DFT results

According to HSE, orthorhombic scandium monogermanide (ScGe) [Cmcm, #63] ((001)-plane biaxial strain: +1.6%, cell clamped out of plane) has a min. optical phonon freq. at Γ (imag. as negative) of 109.6 cm-1.